Formula; Space group; Theory; Calculated direct band gap [eV]
orthorhombic GaVO4 (gallium vanadium oxide); #63; HSE; 4.85